Formula & System & Method & Result \\
\hline
Ru(N₂H₄)(H₂O)₅³⁺ (aq) & octahedral, doublet, ligand bound by 1 amine N; ligand, in any protonation state: hydrazine & B3LYP-D4/C-PCM with no outer waters & oxygen–hydrogen bond length for the most positive hydrogen 0.975 Å; zero-point energy correction 491.8 kJ mol⁻¹; ligancy of Ru 6 \\
[NbF₄(OH)(H₂O)](aq) & singlet with a distorted octahedral ligand arrangement & B3LYP-D4/C-PCM with no outer waters & oxygen–hydrogen bond length for the most positive hydrogen 0.969 Å; zero-point energy correction 117.3 kJ mol⁻¹; ligancy of Nb 6 \\
[Si(C₃H₂O₄)₂(OH)(H₂O)]⁻ dissolved in water & octahedral, singlet, ligand bound by 4 carboxyl O; ligand, in any protonation state: malonate & B3LYP-D4/C-PCM with no outer waters & oxygen–hydrogen bond length for the most positive hydrogen 0.973 Å; zero-point energy correction 403.1 kJ mol⁻¹; ligancy of Si 6 \\
[FeCl₃(OH)]⁻ dissolved in water & tetrahedral, sextet & B3LYP-D4/C-PCM with no outer waters & oxygen–hydrogen bond length for the most positive hydrogen 0.971 Å; zero-point energy correction 40.2 kJ mol⁻¹; ligancy of Fe 4 \\
aqueous [Ru(OH)2(H2O)4]⁺ & octahedral, doublet & B3LYP-D4/C-PCM with no outer waters & oxygen–hydrogen bond length for the most positive hydrogen 0.973 Å; zero-point energy correction 337.6 kJ mol⁻¹; ligancy of Ru 6 \\
[InF₃(H₂O)₄](aq) & pentagonal bipyramid, spin multiplicity 1 & B3LYP-D4/C-PCM with no outer waters & oxygen–hydrogen bond length for the most positive hydrogen 0.971 Å; zero-point energy correction 267.7 kJ mol⁻¹; ligancy of In 7 \\
[Ru(S₂O₃)(H₂O)₅]+ in water & octahedral, doublet, ligand bound by 1 S; ligand, in any protonation state: thiosulfate & B3LYP-D4/C-PCM with no outer waters & oxygen–hydrogen bond length for the most positive hydrogen 0.974 Å; zero-point energy correction 378.8 kJ mol⁻¹; ligancy of Ru 6 \\
[Si(C₆H₅O₇)(OH)₃]2- in aqueous media & trigonal bipyramidal, singlet, ligand bound by 1 alcohol O and 1 carboxyl O, protonated at carboxyl O; ligand, in any protonation state: citrate & B3LYP-D4/C-PCM with no outer waters & oxygen–hydrogen bond length for the most positive hydrogen 0.968 Å; zero-point energy correction 428.1 kJ mol⁻¹; ligancy of Si 5 \\
[Ba(H₃SiO₄)(H₂O)₇]+ in water & dodecahedral, singlet, ligand bound by 1 OH, protonated at O ×2 and coordinated O; ligand, in any protonation state: silicate & B3LYP-D4/C-PCM with no outer waters & oxygen–hydrogen bond length for the most positive hydrogen 0.970 Å; zero-point energy correction 551.9 kJ mol⁻¹; ligancy of Ba 8 \\
aqueous [Co(NH3)4(H2O)2]³⁺ & octahedral, singlet & B3LYP-D4/C-PCM with no outer waters & oxygen–hydrogen bond length for the most positive hydrogen 0.973 Å; zero-point energy correction 558.8 kJ mol⁻¹; ligancy of Co 6 \\
aqueous [FeCl2(H2O)4] & octahedral, quintet & B3LYP-D4/C-PCM with no outer waters & oxygen–hydrogen bond length for the most positive hydrogen 0.971 Å; zero-point energy correction 258.3 kJ mol⁻¹; ligancy of Fe 6 \\
[Ni(CHO₂)(H₂O)₅]+ in water & octahedral, triplet, ligand bound by 1 carboxyl O; ligand, in any protonation state: formate & B3LYP-D4/C-PCM with no outer waters & oxygen–hydrogen bond length for the most positive hydrogen 0.971 Å; zero-point energy correction 386.8 kJ mol⁻¹; ligancy of Ni 6 \\
[B(C₄H₄O₆)(OH)](aq) & trigonal planar, singlet, ligand bound by 2 alcohol O, protonated at carboxyl O ×2; ligand, in any protonation state: L-tartrate & B3LYP-D4/C-PCM with no outer waters & oxygen–hydrogen bond length for the most positive hydrogen 0.977 Å; zero-point energy correction 297.8 kJ mol⁻¹; ligancy of B 3 \\
[Zn(NH₃)₂(H₂O)₄]2+ cation in aqueous media & S = 0 state in an octahedral environment & B3LYP-D4/C-PCM with no outer waters & oxygen–hydrogen bond length for the most positive hydrogen 0.971 Å; zero-point energy correction 453.8 kJ mol⁻¹; ligancy of Zn 6 \\
[In(C₅H₇NO₄)(H₂O)₃]+ in water & distorted octahedral, singlet, ligand bound by 1 amine N and 2 carboxyl O; ligand, in any protonation state: L-glutamate & B3LYP-D4/C-PCM with no outer waters & oxygen–hydrogen bond length for the most positive hydrogen 0.973 Å; zero-point energy correction 538.5 kJ mol⁻¹; ligancy of In 6 \\
[Co(C₄H₂O₄)(H₂O)₅](aq) & octahedral, quartet, ligand bound by 1 carboxyl O; ligand, in any protonation state: maleate & B3LYP-D4/C-PCM with no outer waters & oxygen–hydrogen bond length for the most positive hydrogen 0.971 Å; zero-point energy correction 482.4 kJ mol⁻¹; ligancy of Co 6 \\
[Sc(C₂H₆O₇P₂)(H₂O)₅]+ in water & capped trigonal prismatic, singlet, ligand bound by 2 phosphoryl O, protonated at alcohol O and phosphoryl O ×2; ligand, in any protonation state: 1-hydroxyethane-1,1-diphosphonate & B3LYP-D4/C-PCM with no outer waters & oxygen–hydrogen bond length for the most positive hydrogen 0.974 Å; zero-point energy correction 614.1 kJ mol⁻¹; ligancy of Sc 7 \\
La(NH₃)(H₂O)₇³⁺ (aq) & square antiprismatic, singlet & B3LYP-D4/C-PCM with no outer waters & oxygen–hydrogen bond length for the most positive hydrogen 0.970 Å; zero-point energy correction 527.0 kJ mol⁻¹; ligancy of La 8 \\
[WO₂(C₂H₃O₂)₂(OH)₂]2- in aqueous media & distorted octahedral, singlet, ligand bound by 2 carboxyl O; ligand, in any protonation state: acetate & B3LYP-D4/C-PCM with no outer waters & oxygen–hydrogen bond length for the most positive hydrogen 0.969 Å; zero-point energy correction 349.8 kJ mol⁻¹; ligancy of W 6 \\
aqueous [SbF2(OH)2]⁻ & seesaw, singlet & B3LYP-D4/C-PCM with no outer waters & oxygen–hydrogen bond length for the most positive hydrogen 0.972 Å; zero-point energy correction 74.2 kJ mol⁻¹; ligancy of Sb 4 \\
aqueous [Mn(C2H4O7P2)(H2O)4]²⁻ & octahedral, sextet, ligand bound by 2 phosphoryl O, protonated at alcohol O; ligand, in any protonation state: 1-hydroxyethane-1,1-diphosphonate & B3LYP-D4/C-PCM with no outer waters & oxygen–hydrogen bond length for the most positive hydrogen 0.971 Å; zero-point energy correction 475.8 kJ mol⁻¹; ligancy of Mn 6 \\
[MoF₄(OH)(H₂O)]⁻ dissolved in water & S = 1 state in an octahedral environment & B3LYP-D4/C-PCM with no outer waters & oxygen–hydrogen bond length for the most positive hydrogen 0.973 Å; zero-point energy correction 119.1 kJ mol⁻¹; ligancy of Mo 6 \\
aqueous [CrO2F(OH)] & tetrahedral, singlet & B3LYP-D4/C-PCM with no outer waters & oxygen–hydrogen bond length for the most positive hydrogen 0.980 Å; zero-point energy correction 59.3 kJ mol⁻¹; ligancy of Cr 4 \\
[Ni(C₆H₅O)(H₂O)₅]+ in water & octahedral, triplet, ligand bound by 1 phenolic O; ligand, in any protonation state: phenolate & B3LYP-D4/C-PCM with no outer waters & oxygen–hydrogen bond length for the most positive hydrogen 0.971 Å; zero-point energy correction 570.7 kJ mol⁻¹; ligancy of Ni 6 \\